Simulation summary

AuBa₂ (space group C2/m, #12) by r2SCAN+rVV10 → exfoliation energy 43.2 meV/Å^2, exfoliation energy 247 meV atom⁻¹, monolayer density of states at the Fermi level 1.32 per eV per atom, monolayer WF 2.71 eV, monolayer total magnetic moment 0.53 μB per formula unit
hexagonal Li2O2 (space group P63/mmc), F on O's site, in equilibrium with the phases into which the crystal would decompose by r2SCAN with HSE06 band edges (remark: further charges may be stable) → formation energy with the Fermi level at midgap 0.54 eV
(001)-oriented Cu₃Ni surface (space group Pmmm, #47), top layer a half-occupied layer of Cu, then Cu and Ni by r²SCAN → surface energy σ 1.92 J m-2
iridarsenite (IrAs₂) by r²SCAN → energy above the hull (EAH) 0.0 meV atom⁻¹, cohesive energy per atom 4.84 eV/atom, crystal density 10.73 g cm⁻³, formation energy per atom including spin-orbit coupling -0.546 eV/atom [expt.: density 10.83 g/cm³ (arsenopyrite, 298 K)]